LuHfN2 (R-3m) by DFT (r2SCAN) => density 12.90 g/cm³, cohesive energy 7.09 eV/atom, states at Fermi level 0.208 per eV per atom
LiSe2Y (R-3m, no. 166) by DFT (r2SCAN) => density 4.54 g/cm³, energy above competing phases -51 meV/atom, cohesive energy 4.65 eV/atom
Ba3Ho4O9 (R32, no. 155) by a learned potential, harmonic, on a structure that the potential relaxed and DFT didn't => lowest optical phonon at Γ (negative if imaginary) by a learned potential 17 cm⁻¹, highest phonon at Γ without the LO shift by a learned potential 677 cm⁻¹, lowest phonon among the waves that double the cell (negative if imaginary) by a learned potential -16 cm⁻¹, most imaginary phonon (negative, or 0 if there is none) by a learned potential -16 cm⁻¹, top of the phonon spectrum by a learned potential 677 cm⁻¹
Gd4TeSeS4 (P2/m) by r2SCAN+D3 => density 6.20 g/cm³, energy above competing phases 39 meV/atom